Calculated properties

Si-Si bond rupture of SiHF-Si under attack by water (with help from NH$_{3}$) in aqueous solution, on an edge of a ten-atom cage of silicon with H caps, as on a (100) face (cluster model), associative pathway, 3 additional explicit waters, etchant concentration 1 mol/L by ωB97M-V/SMD//B3LYP-D4 (remark: this method missed its lab check; the change with temperature is unreliable) -> Gibbs free energy barrier at 80 °C (largest rise from the reactants or any preceding minimum) 37.7 kJ mol⁻¹, log10 of the per-bond transition state theory rate in s⁻¹ at 80 °C in 1 M etchant 7.3